First-principles data

AgPt$_{2}$F$_{11}$ (I4/mcm)
functional: DFT (r2SCAN)
average platinum spin moment with its induced spin polarisation included: 1 μB

LaEu$_{2}$Pt$_{3}$Pb$_{3}$ (Amm2)
functional: DFT (r2SCAN)
bare plasma frequency ω$_{pl}$: 2.15 eV
rms Fermi velocity ⟨v_F²⟩^(1/2): 2.08 ×10⁵ m/s
product of resistivity and mean free path: 25.4 ×10⁻¹⁶ Ω m²
ħω_p,min: 1.62 eV
largest principal plasma frequency: 2.92 eV
ρ × λ (best axis): 14.6 ×10⁻¹⁶ Ω m²

V$_{5}$W$_{2}$Al (I4/mmm)
functional: DFT (r2SCAN)
mean V Bader volume: 11.6 Å³
mean W Bader volume: 20.6 Å³
mean Al Bader volume: 13.1 Å³

Cs$_{2}$SrPu$_{3}$O$_{12}$ (P-1)
functional: r²SCAN+U
shortest Pu–O distance: 1.78 Å
shortest Sr–O distance: 2.67 Å
shortest Cs–O distance: 2.93 Å

BaCu$_{2}$S$_{2}$ (Fddd)
functional: hybrid DFT (HSE06)
calculated E$_{g}$: 2.07 eV
measured: BaCu2S2 (phase not stated): band gap 2.3 eV

Pd8In2Bi (C2/m)
functional: DFT (r2SCAN)
Bi quadrupolar coupling magnitude: 224 MHz
highest Bi NQR frequency: 37.1 MHz

W4Rh5Zn (P4/mmm)
functional: DFT (r2SCAN)
density of states at the Fermi energy including spin-orbit interaction: 0.45 per eV per atom
SOC-corrected cohesive energy: 6.03 eV atom⁻¹

La$_{3}$Si (Cmcm)
functional: DFT (r2SCAN)
mean La Bader volume: 32.8 Å³
mean Si Bader volume: 32.9 Å³